Task: estimate the RPBE//rev-vdW-DF2 result for the reaction SiHF3* → SiF3* + H* on Si-terminated Mo5Si3(110) (remark: not checked against measurements).
Answer: ΔE_rxn (species adsorbed separately) -0.70 eV

Task: estimate the optB88-vdW//r²SCAN+rVV10 result for the reaction MoO2Cl2 → MoO2Cl* + Cl* on amorphous WO3 with 4.1 OH/nm² (model of the native oxide on W) (1.46 nm² cell) (remark: not checked against measurements; one patch of a glass that a learned potential made).
Answer: energy of the adsorbed products relative to the separated reactants -0.61 eV